DFT results

We ran r2SCAN+rVV10 on monoclinic HfTiMoO₇ (P2₁/m) and found that its density is 6.22 g/cm³, its energy above competing phases is 74 meV/atom and its cohesive energy is 6.69 eV/atom. We ran r2SCAN+rVV10 on orthorhombic MgGa₂Sb₂Te (Imm2) and found that its shear modulus is 24 GPa and its Young's modulus is 61 GPa. When the point defect N(O) in triclinic Ag₂Te₄O₁₁ (P1̄) is calculated with r2SCAN, against HSE06's band edges, the defect's donor level, below the conduction-band bottom is 2.46 eV, the defect's acceptor level, above the valence-band top is 1.32 eV and the defect's deepest level, from the nearer band edge is 1.32 eV. We ran r2SCAN+U on monoclinic Ag₁₁V₁₂O₃₆ (C2) (remark: the magnetic order is undecided) and found that its net magnetic moment is 0.0 μB per atom. When Y-211 (Y-211) is calculated with r2SCAN, the shear modulus is 71 GPa and the Young's modulus is 180 GPa. In the lab, it shows a Young's modulus of 213 GPa. We ran r2SCAN on orthorhombic K₇Cu₅Au₂₄ (Immm) and found that its shear modulus is 28 GPa and its Young's modulus is 74 GPa. When tetragonal BaSrBe₄N₄ (P4/mmm) is calculated with r2SCAN+rVV10, the net magnetic moment is 0.0 μB per atom. When rhombohedral AcFeO₃ (R3̄c) is calculated with r2SCAN+U, the net magnetic moment is 0.0 μB per atom. We ran r2SCAN+rVV10 on tetragonal Hg₂GaBi (I4̄2d) and found that its density is 11.18 g/cm³, its energy above competing phases is 105 meV/atom, its cohesive energy is 1.66 eV/atom and its states at Fermi level is 0.33 per eV per atom. When rhombohedral ordered IrSn₁.₅Ge₀.₅ (R3m) is calculated with r2SCAN, the bulk modulus is 132 GPa. We ran r2SCAN+U on the point defect Cuᵢ in monoclinic V₄WMo₃O₂₂ (Cc) and found that its volume that one added Cu atom takes up is 17.6 Å³ and its change of the cell's net moment with one Cu atom added is 1.8 μB. When tetragonal Ta₂W₄Mo₃ (P4/nmm) is calculated with PBEsol, the density is 16.06 g/cm³, the energy above competing phases is -5 meV/atom and the states at Fermi level is 0.33 per eV per atom. We ran HSE06 on monoclinic Sr₂BiGaO₆ (P2₁/c) and found that its calculated least direct gap is 2.13 eV, its calculated band gap with spin-orbit coupling is 2.13 eV, its density is 7.06 g/cm³ and its energy above competing phases is 41 meV/atom. We ran r2SCAN on rhombohedral CsRb₃MgF₆ (R3̄c) and found that its net magnetic moment is 0.0 μB per atom. When Ni12Ga4B (P4/mmm) (no spin) is calculated with r2SCAN, the density is 8.94 g/cm³, the cohesive energy is 4.59 eV/atom and the states at Fermi level is 0.699 per eV per atom. When orthorhombic Cs₂MgTiO₄ (Pca2₁) is calculated with r2SCAN+rVV10, the net magnetic moment is 0.0 μB per atom.